Simulation summary

crystal & space group & case & theory & Seebeck coefficient at 600 K and an electron concentration of 10¹⁹ cm⁻³ in the constant relaxation time approximation [μV/K] & electron inertial (conductivity) effective mass at 600 K for n = 10¹⁹ cm⁻³ [m_e] & complexity factor at 600 K under 10¹⁹ cm⁻³ electron doping & (S²σ)_max for electron doping (CRTA, τ = 10 fs, T = 600 K) [μW/(cm K²)] & peak thermoelectric power factor (PF) for electrons along the most favorable axis at 600 K with a constant relaxation time of 10 fs [μW/(cm K²)] & best-to-worst-axis S²σ ratio at 600 K, at the electron concentration that maximises the best-axis S²σ \\
\hline
Ba4VN4 & P-1 & temperature: 600, bands: hse06, doping: 19 & Boltzmann transport at a constant relaxation time (r²SCAN's bands fitted to HSE06's, with spin-orbit coupling) & -362 & 1.18 & 1.7 & 18.9 & 28.3 & 2.2 \\
CdZnGe2P4 & I-4 & temperature: 600, bands: hse06, doping: 19 & Boltzmann transport at a constant relaxation time (r²SCAN's bands fitted to HSE06's, with spin-orbit coupling) & -333 & 0.30 & 3.3 & 54.1 & 62.5 & 1.5 \\